Simulation summary

[r2SCAN] Y3Pt2AuZn3 (P-62m), (10-10) surface, 12.6 Å film: density of states within about 0.2 eV of the Fermi level = 0.673 states/eV per atom
[r²SCAN+D3(BJ)-ATM] Ti2ZrN3 (P-3m1), oxygen-for-nitrogen substitution (O_N) (site 2 of 4), 1 in every 24 substituted (remark: doubtful: it includes the strain energy of another functional's geometry): substitution energy = -1.71 eV
[vdW-DF3-opt2] V3SiC(001) surface (Pnma), d_slab = 16.7 Å: work function = 4.48 eV
[PBEsol] RhLiNa2H6 (Fm-3m): Poisson's ratio (Hill average) = 0.185, longitudinal speed of sound in a polycrystal = 5.497 km/s, transverse speed of sound in a polycrystal = 3.416 km/s, elastic Debye temperature = 533.6 K
[PET-OMAD-S+D3(BJ) (machine-learned potential)] Te2P2S (C2/m): shear modulus (Hill average) = 30.02 GPa, Young's modulus (Hill average) = 75.85 GPa, Poisson's ratio (Hill average) = 0.263
[HSE06] Be2SrN2(100) surface (I4/mcm), d_slab = 8.4 Å: calculated band gap = 2.60 eV
[r²SCAN+SOC] A15 SnV3 (Pm-3n), antimony-for-tin substitution (Sb_Sn), 1 in every 8 substituted (remark: doubtful: it includes the strain energy of another functional's geometry): substitution energy = -0.71 eV
[PET-OMAD-S (machine-learned potential)] Al3CuIr2Ru2 (R-3m): lowest optical phonon at the zone centre (negative if imaginary) = 112.1 cm⁻¹
[r²SCAN+SOC] Ga2Cu2LaMg(10-10) surface (P-3m1), d_slab = 11.0 Å (remark: doubtful: it includes the strain energy of another functional's geometry): surface energy = 1.44 J/m²
[r2SCAN] RbLiWO4 (I-4): energy of formation = -2.41 eV per atom
[r2SCAN] Rh5Si2Ge (Pbam): mean distance from Ge to its 6 nearest neighbours = 2.426 Å
[HSE06] Ni4TaP2(001) surface (P4_2/mnm), d_slab = 5.2 Å (remark: doubtful: it includes the strain energy of another functional's geometry): surface energy = 2.14 J/m²
[PBEsol+DMFT] CoCrP2 (P21/m), (001) surface, 5.8 Å film: largest lasting moment of a d shell in the paramagnet = 1.647 μB, largest instantaneous moment of a d shell = 2.507 μB
[r2SCAN] SnNi3Sc2Ge (Pm): energy of formation = -0.63 eV per atom
[mBEEF] VTiC(110) surface (I4_1md), d_slab = 4.3 Å (remark: doubtful: it includes the strain energy of another functional's geometry): surface energy = 1.95 J/m²
[r2SCAN] Ga3AgSr2Ge4 (C222), antimony-for-germanium substitution (Sb_Ge) (site 1 of 3), 1 in every 12 substituted: lattice constant c = 10.13 Å, mean distance from the doped site to its 4 nearest neighbours = 2.815 Å, change in volume per atom = 2.027 %